Calculated properties

When GaSiS3 (P-31m, no. 162) is calculated with r2SCAN+rVV10, the bulk over shear modulus is 1.94, the longitudinal sound speed is 4.62 km/s, the transverse sound speed is 2.55 km/s, the mean sound speed is 2.84 km/s, the Debye temperature is 312 K and the minimum lattice thermal conductivity is 0.74 W/(m K).
We ran r²SCAN on Sr2Rh2Ga (Immm, no. 71) and found that its volume is 22.9 Å³ per atom.
When Rb4OsN3 (P-1) is calculated with r2SCAN+rVV10, the nearest neighbours (Os–N) is 1.78 Å and the nearest neighbours (Rb–N) is 2.85 Å.
We ran r²SCAN on TaNiAl (Amm2, no. 38) and found that its elastic constant (C44) is 114 GPa, its elastic constant (C55) is 108 GPa and its elastic constant (C66) is 108 GPa.
We ran r2SCAN+rVV10 shifted to the HSE06 gap on C14H8Ag2N8 (P-1, no. 2) and found that its refractive index at 589 nm (at 30° from b) is 1.66, its refractive index at 589 nm (at 31° from a) is 1.87 and its refractive index at 589 nm (at 20° from c) is 2.35.
When KNa2Ag3Cl6 (C2/m, no. 12) is calculated with r2SCAN+rVV10, the field gradient Vzz (K) is 0.58 ×10²¹ V/m², the field gradient's asymmetry (K) is 0.69, the quadrupole coupling size (K) is 0.839 MHz, the highest NQR line (K) is 0.452 MHz, the field gradient Vzz (Na) is 0.095 ×10²¹ V/m² and the field gradient's asymmetry (Na) is 0.44.
We ran r²SCAN on Cd2(OH)3Cl (Pnma) and found that its nearest neighbours (O–H) is 0.96 Å, its nearest neighbours (Cd–O) is 2.25 Å and its nearest neighbours (H–Cl) is 2.47 Å.
When hafnium germanate (HfGeO4) (I41/amd, no. 141) is calculated with r²SCAN, the electron density of states mass is 0.49 m_e, the effective density of conduction states at 300 K is 8.5e+18 per cm³, the distance to the next conduction band is 1.33 eV, the hole mass is 2.6 m_e, the hole density of states mass is 4.3 m_e and the effective density of valence states at 300 K is 2.2e+20 per cm³.
When Ag4Au8Ga (Pmm2, no. 25) is calculated with r²SCAN, the nearest neighbours (Au–Ga) is 2.42 Å, the nearest neighbours (Au–Au) is 2.85 Å and the nearest neighbours (Ag–Au) is 2.86 Å.
We ran r²SCAN on Ho3Ag3Ga8 (Immm, no. 71) and found that its elastic constant (C11) is 149 GPa, its elastic constant (C12) is 76.6 GPa, its elastic constant (C13) is 61.4 GPa, its elastic constant (C22) is 145 GPa, its elastic constant (C23) is 54.9 GPa and its elastic constant (C33) is 143 GPa.
We ran r²SCAN on Fe13Co3 (Amm2, no. 38) and found that its volume is 11.5 Å³ per atom.
We ran r²SCAN on Nb2V3Mo (R-3m, no. 166) and found that its reflectance (450 nm) is 64 %, its reflectance (550 nm) is 62 %, its reflectance (633 nm) is 62 % and its reflectance (650 nm) is 63 %.
When alpha-Sr2Cu(BO3)2 is calculated with r²SCAN, the shear modulus is 33.2 GPa, the Young's modulus is 88.3 GPa, the Poisson ratio is 0.33, the density is 4.36 g/cm³, the hydrostatic bulk modulus is 77.2 GPa and the universal anisotropy index is 1.5.
We ran r²SCAN on PdCu2Zn6 (P-62m, no. 189) and found that its volume is 13.5 Å³ per atom.
When Th6AsSe2S3 (C2/m) is calculated with r²SCAN, the absorption of a small sphere in water (400 to 700 nm) is 38 μm²/μm³ and the absorption of a small sphere in water (700 to 1350 nm) is 4.1 μm²/μm³.
We ran r2SCAN with spin–orbit coupling on calcium thiogallate (CaGa2S4) (Cccm, no. 66) and found that its valence spin splitting is 0.00 meV, its valence spin splitting coefficient α is 0.00 eV Å, its conduction spin splitting is 0.00 meV and its conduction spin splitting coefficient α is 0.00 eV Å.
We ran r2SCAN+rVV10 on MgBi2 (Cmcm) and found that its nearest neighbours (Mg–Bi) is 2.98 Å and its nearest neighbours (Bi–Bi) is 3.26 Å.
When Hf3TaZn2 (P4/mmm, no. 123) is calculated with r²SCAN, the reflectance (450 nm) is 50 %, the reflectance (550 nm) is 51 %, the reflectance (633 nm) is 52 % and the reflectance (650 nm) is 52 %.
We ran r2SCAN+U+rVV10 on Cs3Cu2MnCl9 (P-3m1, no. 164) and found that its electrons per atom (filled shells, Cs 5p) is 6.0, its band centre from the Fermi level (filled shells, Cs 5p) is -6.30 eV, its electrons per atom (filled shells, Cu 3d) is 9.5, its band centre from the Fermi level (filled shells, Cu 3d) is -2.80 eV, its electrons per atom (filled shells, Mn 3d) is 5.1 and its band centre from the Fermi level (filled shells, Mn 3d) is -3.53 eV.
When CaGa2VO6 (C2/c, no. 15) is calculated with r2SCAN+U, the energy of formation is -2.47 eV per atom.
When CaPb2IrO6 (P21/c, no. 14) is calculated with r²SCAN, the states at Fermi level with spin-orbit coupling is 0.07 per eV per atom.
We ran r2SCAN+U on Li2Co(PO4)F (Pnma, no. 62) and found that its mean Bader charge (Li) is 0.92 e, its mean Bader charge (Co) is 1.46 e, its mean Bader charge (P) is 3.87 e, its mean Bader charge (O) is -1.58 e and its mean Bader charge (F) is -0.85 e.
We ran r²SCAN on Ca6Au5As (Immm) and found that its interband ε2 (3 eV) is 7.9 and its interband ε2 (5 eV) is 5.5.
When Ta2Mo5 (R-3m, no. 166) is calculated with r²SCAN, the volume is 16.2 Å³ per atom.